Calculated properties

An Os substitutional on Hf in monoclinic HfO2 (P2_1/c, monoclinic) (total magnetization (μB): 1 for q = +3, 2 for q = +2) was studied in DD-r2SCAN (remark: the host also self-traps holes; such barriers missed their lab check, and real ones can be far lower), where its hole capture barrier Eb (classical, CCD, initial charge state q = +2) equals 0.01 eV and its activation barrier for capture of a hole at charge +2, Marcus model equals 0.01 eV.

Within HISS, a complex of a Mg substitutional on Si and a vacancy on the N sublattice in beta-Si3N4 (P6_3/m, hexagonal) (N sublattice position coordinated by 3 Si atoms, mean separation 1.73 Å, total spin magnetization 0 μB (charge state -1), 1 μB (charge state -2)) (remark: such barriers missed their lab check, and real ones can be far lower) is found to have a classical electron capture barrier at charge -1 from the configuration coordinate diagram of 0.10 eV and an Eb (Marcus), electron capture, q = -1 of 0.11 eV.

Within DD-r2SCAN, a Pt interstitial in 4H-SiC (total magnetization (μB): 1 for q = +1, 0 for q = 0) (remark: from an extrapolated curve; such barriers missed their lab check, and real ones can be far lower) is found to have a hole capture barrier Eb (classical, CCD, initial charge state q = 0) of 0.92 eV.

Pd on Al's site in α-Al2O3 (R-3c) (net spin 1 μB at charge 0 and 2 μB at charge -1) was studied in DFT (r2SCAN) (remark: the carrier changes its orbital on the way; such barriers missed their lab check, and real ones can be far lower), where its classical electron capture barrier at charge 0 from the configuration coordinate diagram equals 1.31 eV, its Eb (Marcus), electron capture, q = 0 equals 1.58 eV and its activation barrier for capture of a hole at charge -1, Marcus model equals 0.54 eV.

N on O's site in InGaZnO4 (P2/m) (with its cations ordered, on the O site with 2 Ga + 2 Zn neighbours at a mean 2.03 Å, net spin 2 μB at charge +1 and 1 μB at charge 0, in a metastable form at charge +1) was studied in HISS (remark: one charge is never the lowest (negative U); such barriers missed their lab check, and real ones can be far lower), where its classical electron capture barrier at charge +1 from the configuration coordinate diagram equals 0.63 eV, its Eb (Marcus), electron capture, q = +1 equals 1.01 eV, its hole capture barrier Eb (classical, CCD, initial charge state q = 0) equals 0.02 eV and its activation barrier for capture of a hole at charge 0, Marcus model equals 0.03 eV.

F on O's site in alpha-quartz SiO2 (P3221) (net spin 1 μB at charge 0 and 0 μB at charge -1, in a metastable form at charge -1) was studied in DD-r2SCAN (remark: one charge is never the lowest (negative U); such barriers missed their lab check, and real ones can be far lower), where its classical electron capture barrier at charge 0 from the configuration coordinate diagram equals 0.13 eV and its Eb (Marcus), electron capture, q = 0 equals 0.12 eV.

Sn on Al's site in wurtzite AlN (P63mc) (net spin 0 μB at charge +1 and 1 μB at charge 0) was studied in DD-r2SCAN (remark: one charge is never the lowest (negative U); from an extrapolated curve; such barriers missed their lab check, and real ones can be far lower), where its classical electron capture barrier at charge +1 from the configuration coordinate diagram equals 0.09 eV.

An O interstitial in wurtzite GaN (P6_3mc, hexagonal) (total magnetic moment 1 μB for q = -1 and 0 μB for q = -2, metastable configuration at q = -2) was studied in DFT (r2SCAN) (remark: one charge is never the lowest (negative U); from an extrapolated curve; such barriers missed their lab check, and real ones can be far lower), where its hole capture barrier Eb (classical, CCD, initial charge state q = -2) equals 0.63 eV.

Within hybrid DFT (HSE06), a substitutional Mn dopant in diamond cubic Si (total magnetization (μB): 4 for q = -1, 5 for q = -2) (remark: from an extrapolated curve; such barriers missed their lab check, and real ones can be far lower) is found to have a hole capture barrier Eb (classical, CCD, initial charge state q = -2) of 1.95 eV.

Within hybrid DFT (HSE06), a vacancy on the Ge sublattice in zinc blende SiGe (ordered alloy, total magnetic moment 1 μB for q = -1 and 2 μB for q = -2) (remark: the same atoms are lower as another defect; the spin is unsure; from an extrapolated curve; such barriers missed their lab check, and real ones can be far lower) is found to have a hole capture barrier Eb (classical, CCD, initial charge state q = -2) of 0.62 eV.

A substitutional Au dopant in Ge-I (total magnetization (μB): 1 for q = 0, 0 for q = -1) was studied in hybrid DFT (HSE06) (remark: the spin is unsure; from an extrapolated curve; such barriers missed their lab check, and real ones can be far lower), where its classical electron capture barrier at charge 0 from the configuration coordinate diagram equals 0.38 eV.

A vacancy of O next to a vacancy of O in beta-Ga2O3 (C2/m) (on the O site with 3 Ga neighbours at a mean 1.91 Å and the O site with 3 Ga neighbours at a mean 1.87 Å, net spin 1 μB at charge +3 and 0 μB at charge +2, in a metastable form at charge +3) was studied in DD-r2SCAN (remark: one charge is never the lowest (negative U); the pair isn't bound at some charges; such barriers missed their lab check, and real ones can be far lower), where its classical electron capture barrier at charge +3 from the configuration coordinate diagram equals 1.10 eV and its Eb (Marcus), electron capture, q = +3 equals 0.97 eV.

Within hybrid DFT (HSE06), a Ru substitutional on Ga in zinc blende GaAs (total magnetization (μB): 1 for q = 0, 2 for q = -1) (remark: the spin is unsure; from an extrapolated curve; such barriers missed their lab check, and real ones can be far lower) is found to have a classical electron capture barrier at charge 0 from the configuration coordinate diagram of 0.03 eV and a hole capture barrier Eb (classical, CCD, initial charge state q = -1) of 1.19 eV.

Within hybrid DFT (HSE06), a Ru substitutional on Zr in monoclinic ZrO2 (total magnetization (μB): 2 for q = 0, 1 for q = -1) (remark: such barriers missed their lab check, and real ones can be far lower) is found to have a classical electron capture barrier at charge 0 from the configuration coordinate diagram of 0.84 eV and an Eb (Marcus), electron capture, q = 0 of 0.82 eV.